LAK + Landauer transport run on W at the Σ3 (111)[1-10] STGB of Mo (bcc), Mo-site substitution, solute areal density 1.45 nm⁻² (remark: the same calculation in r2SCAN missed its lab check on pure metals' clean boundaries; the solute hardly binds there; the solute's site lies off the boundary plane; may not be converged) finished: impurity-induced excess boundary resistance (resistance × area) = 0.008 fΩ m², area-specific resistance = 0.815 fΩ m², R̄ = 48.6 %, Landauer conductance divided by cross-sectional area = 0.5966 ×10¹⁵ S/m²